| formula | case | functional | remark | molecular E_ads, negative for exothermic adsorption [eV] |
|---|---|---|---|---|
| pristine W(110) | tetrakis(dimethylamido)hafnium adsorbed on a full inhibitor layer of C6H6 (bound by C6H6 → C6H5* + ½ H2; 2.7 per nm²), less one molecule per cell,, 1.48 nm² cell | r2SCAN+rVV10 | not checked against measurements | -1.32 |
| methylated amorphous SiO2 (a model of SiOCH), with 2.8 Si-CH3 and 1.4 OH per nm², carrying the product of O-H* + Ru(dmbd)(CO)3 → O-Ru(CO)3(dmbd·H)* | H2 adsorbed, 1.45 nm² cell | rev-vdW-DF2//r2SCAN+rVV10 | not checked against measurements; one patch of a glass that a learned potential made; the slab may have a lower form | -0.08 |
| amorphous Si3N4 with 4.3 NH2 and 4.3 NH per nm² | MoCl5 adsorbed on a full inhibitor layer of acetic acid (bound by AcOH + NH2* → C2H3O2* + NH3; 4.3 per nm²), less one molecule per cell,, 1.16 nm² cell | r2SCAN+rVV10 | not checked against measurements; one patch of a glass that a learned potential made; the slab has a lower form | -1.32 |
| amorphous Al2O3 film surface with an areal OH density of 7.2/nm² | bis(cyclopentadienyl)dihydridomolybdenum adsorbed on a full inhibitor layer of acetylacetone (enol) (bound by Hacac + OH* → C5H7O2* + H2O; 3.6 per nm²), less one molecule per cell,, 1.11 nm² cell | optB88-vdW//r2SCAN+rVV10 | not checked against measurements; one patch of a glass that a learned potential made; the slab has a lower form | -0.83 |
| clean (100) surface of TiN | (1-ethyl-1,4-cyclohexadiene)(ethylbenzene)ruthenium adsorbed on a full inhibitor layer of pyridine (bound by pyridine → C5H4N* + ½ H2; 4.5 per nm²), less one molecule per cell,, 1.78 nm² cell | rev-vdW-DF2//r2SCAN+rVV10 | not checked against measurements; its electronic state is in doubt | -0.55 |
| amorphous HfO2 with 6.7 OH per nm² | HfCl4 adsorbed on a full inhibitor layer of hexanethiol (bound by HexSH + OH* → C6H13S* + H2O; 4.2 per nm²), 1.19 nm² cell | r2SCAN+rVV10 | not checked against measurements; includes a rearrangement of the surface; one patch of a glass that a learned potential made; the adsorbed precursor has a lower state, perhaps behind a barrier | -0.76 |
| pristine Ru(0001) | tetraisopropoxohafnium adsorbed on a full inhibitor layer of (dimethylamino)trimethylsilane (bound by SiMe3(NMe2) → SiC5H14N* + ½ H2; 1.9 per nm²), less one molecule per cell,, 1.57 nm² cell | optB88-vdW//r2SCAN+rVV10 | not checked against measurements | -1.96 |
| pristine Cu(111) | trimethylaluminium adsorbed on a full inhibitor layer of butanethiol (bound by BuSH → C4H9S* + ½ H2; 6.1 per nm²), less one molecule per cell,, 1.48 nm² cell | optB88-vdW//r2SCAN+rVV10 | not checked against measurements | -0.58 |